optB88-vdW predicts that the (110) surface of Nb3SiN (Cmcm, no. 63) (d_slab = 12.5 Å) has a work function of 3.97 eV.
PET-OMat-S (machine-learned potential) gives GaInLa2 (P4/mmm, no. 123) (remark: without LO-TO splitting) a highest-frequency Γ mode without LO–TO splitting of 110 cm-1.
MACE-MPA-0 (machine-learned potential) gives the point defect P_S (next to 1 Cu and 3 Sc) in CuSc4YS8 (R3m, no. 160) (1/16 substitution) a substitution energy of 1.95 eV.
PBEsol predicts that a neutral Pd interstitial in Ba6PdAu2Ag (R3) (30-atom cell) has a DOS within ~0.4 eV of EF of 0.657 states/eV per atom.